Simulation summary

Au$_2$P$_2$TeSe$_3$ (P1) by r2SCAN+D3(BJ) => lowest optical phonon at the zone centre (negative if imaginary) 52.14 cm⁻¹
zinc-blende CdS (F-43m), -1% uniaxial strain along [001] by DFT-r2SCAN => lowest optical phonon at the zone centre (negative if imaginary) 226.7 cm⁻¹, mean lattice thermal conductivity at 300 K 15.20 W/(m K), lattice thermal conductivity across the c axis at 300 K 15.36 W/(m K), lattice thermal conductivity along the c axis at 300 K 14.88 W/(m K), mean lattice thermal conductivity at 300 K with a single isotope of each element 16.03 W/(m K); vs measured: unstrained CdS (P63mc): thermal conductivity 20 W/(m K) (300 K, approximate); unstrained CdS (greenockite, P63mc): thermal conductivity 14 W/(m K) (in the basal plane); unstrained CdS (phase not stated): thermal conductivity 0.2 W/(cm K) (along c, 300 K, lattice part)